Simulation summary

Crystal	Symmetry	System	Functional	Remark	Result
Rb2NaAgTiS4	C222, no. 21	-	HLE17	-	hole mass (harmonic mean over directions) 1.422 m_e
LaScRh	P4/nmm, no. 129	-	PET-MAD-S 1.6 (machine-learned potential)	doubtful: it relaxed to a cell whose proportions differ from the given one's by over 8%	volume 24 Å³/atom
NaPbTeF	P4/nmm, no. 129	pressure: 6 GPa	r²SCAN	-	static dielectric constant 42
HfCu2	P6/mmm	-	LDA	-	formation energy -0.2 eV/atom
YHBrI	P63mc	at 3 GPa	r2SCAN+D3(BJ)	-	lowest optical phonon at the zone centre (negative if imaginary) 28.16 cm⁻¹
InGa2AlP4	P-4m2, no. 115	biaxially strained by +1% in the (001) plane	SevenNet-0 (machine-learned potential)	-	volume 22 Å³/atom
ScZn3	P63/mmc, no. 194	-	PET-OMat-S (machine-learned potential)	-	volume 17 Å³/atom
InAl2N3	P-3m1, no. 164	-	WC	-	volume 10 Å³/atom